DFT results

[r²SCAN+rVV10] orthorhombic SnSeCNF (space group Pnma): me* = 0.77 mₑ
[HSEsol] (110) orthorhombic Ir₃Ni surface (space group Pmmm), film thickness 6.5 Å (remark: doubtful: it includes the strain energy of another functional's geometry): surface formation energy = 2.79 J m-2
[TASK] rhombohedral Pd₃AuP₈ (space group R3̄), point defect S_P (next to 1 P and 3 Pd), S doping level: 3.12%: electronic density of states near the Fermi level (within about 0.4 eV) = 0.355 states/eV per atom
[r²SCAN+rVV10+SOC] tetragonal Zr₄ZnGa (space group I422), neutral point defect Znᵢ, 24-atom supercell, referenced to the pure elements (remark: doubtful: it includes the strain energy of another functional's geometry): E_f = 1.86 eV
[HSE06] (100) orthorhombic Ga₃Al₂P₅ surface (space group Imm2), film thickness 3.9 Å: surface formation energy = 0.72 J m-2
[OFR2] dicobalt triselenide, (0001) thin film, around 10 angstroms thick, outermost cobalt swapped out for iron: spin polarization P close to the Fermi level = 0.10 %
[r²SCAN] Hf3MoC3N (space group Amm2): spectral reflectance at 589 nm = 44.08 %, refractive index at 589 nm = 2.635, optical extinction coefficient at a wavelength of 589 nm = 2.374, refractive index at 193 nm = 2.194, optical extinction coefficient at a wavelength of 193 nm = 2.023
[r²SCAN+D4] (010) monoclinic Al₃BNP₃ surface (space group Cm), film thickness 7.0 Å: surface formation energy = 0.76 J m-2
[LDA] Ni3InSnSe2 (space group R-3m), P substituting for Se, 1 in 8: electronic density of states near the Fermi level (within about 0.4 eV) = 0.524 states/eV per atom
[HISS] ScZr4In (space group Cmmm), (010) surface, 14.1 Å film: E_vac − EF = 3.94 eV
[PBEsol] hexagonal Co₄PdNi (space group P6̄m2): K0 = 230 GPa
[HSE06] (100) orthorhombic SnGeTe₂ surface (space group Fdd2), film thickness 19.4 Å: theoretical lowest direct bandgap = 0.558 eV